First-principles data

| formula | case | theory | shortest Bi-Bi internuclear distance in the cluster [angstrom] | shortest adsorbate–Ga(surface) distance [angstrom] | net atomic charge summed over the cluster, Bader method [e] | total Hirshfeld spin moment of the cluster [μ_B] | E_adh (vs. isolated cluster at its as-adsorbed geometry, positive if bound) [eV] |
|---|---|---|---|---|---|---|---|
| 4-atom bismuth nucleus on the clean GaAs(110) surface | most stable isomer lying flat on the surface | r2SCAN+rVV10 | 3.04 | 2.71 | 0.42 | 0.0 | 5.41 |